Calculations on orthorhombic Hf2BC in Amm2 with PBEsol yield a calculated energy gap of 0.00 eV.

Calculations on TaNbAs4 in Cm with WC yield a calculated energy gap of 0.00 eV.